First-principles data

According to DFT (r2SCAN), CaGd2InN (P4/mmm) has a density of 6.91 g/cm³, an energy above competing phases of -3 meV/atom, a cohesive energy of 4.50 eV/atom and a states at Fermi level of 0.09 per eV per atom.
At the DFT (r2SCAN) level, CsPb3 (Fm-3m) shows a density of 6.38 g/cm³, an energy above competing phases of 94 meV/atom and a cohesive energy of 2.46 eV/atom.
According to DFT (r2SCAN), CaReN3 (Cc) has a density of 4.18 g/cm³, an energy above competing phases of 150 meV/atom and a cohesive energy of 5.35 eV/atom.
According to DFT (r2SCAN), Ni6CuBe2 (Immm) has a density of 8.02 g/cm³, an energy above competing phases of 124 meV/atom, a cohesive energy of 4.46 eV/atom and a states at Fermi level of 0.85 per eV per atom.
At the DFT (r2SCAN) level, Fr4Sn2S5 (Cmc21) shows a density of 4.74 g/cm³ and an energy above competing phases of 38 meV/atom.
At the DFT (r2SCAN) level, NiTi2N2 (I4/mmm) shows a density of 6.07 g/cm³, an energy above competing phases of 59 meV/atom, a cohesive energy of 6.21 eV/atom and a states at Fermi level of 0.51 per eV per atom.
At the DFT (r2SCAN) level, InNbO4 (Pnc2) shows a density of 6.19 g/cm³, an energy above competing phases of 24 meV/atom and a cohesive energy of 5.85 eV/atom.
According to r2SCAN+U, Ni2ScMoO6 (P1) has a density of 5.48 g/cm³.
According to DFT (r2SCAN), ScNiSi (P63/mmc) has a density of 4.90 g/cm³, a cohesive energy of 5.27 eV/atom and a states at Fermi level of 0.46 per eV per atom.
According to DFT (r2SCAN), Zn3FeN3 (Pm) has a density of 6.01 g/cm³, an energy above competing phases of 42 meV/atom and a cohesive energy of 3.37 eV/atom.
At the DFT (r2SCAN) level, NaPt2IO8 (C2/m) shows a density of 7.20 g/cm³, an energy above competing phases of 182 meV/atom, a cohesive energy of 3.57 eV/atom and a states at Fermi level of 0.28 per eV per atom.
At the DFT (r2SCAN) level, LiOsWO6 (P321) shows a density of 8.61 g/cm³ and a cohesive energy of 5.70 eV/atom.
According to r2SCAN+rVV10, Cs2CaSnTe4 (I-42m) has a density of 4.79 g/cm³, an energy above competing phases of 32 meV/atom and a cohesive energy of 3.27 eV/atom.
According to DFT (r2SCAN), NdMgRh4 (F-43m) has a density of 9.31 g/cm³, an energy above competing phases of 30 meV/atom and a states at Fermi level of 0.81 per eV per atom.
At the DFT (PBE) level, D019 MoIr3 shows a density of 19.07 g/cm³, an energy above competing phases of -176 meV/atom, a cohesive energy of 7.42 eV/atom and a states at Fermi level of 0.57 per eV per atom.
At the DFT (PBEsol) level, CsTc3Te3 (P63/m) shows a density of 6.93 g/cm³ and a states at Fermi level of 0.80 per eV per atom.